Computed values

With r2SCAN, we obtain for a gallium-on-nitrogen antisite defect in wurtzite gallium(III) nitride (energetically preferred configuration in each charge state) (remark: not checked against measurements) a P_min (q = -1, EF at VBM), lowest principal value of the elastic dipole tensor Pij (P > 0 for expansion) of 17.9 eV, an elastic dipole P_mid (intermediate eigenvalue, positive for outward expansion of the crystal), charge -1, EF = VBM of 24.9 eV and a largest principal value of the elastic dipole tensor in charge state -1 with the Fermi level at the VBM (positive for lattice expansion) of 29.4 eV.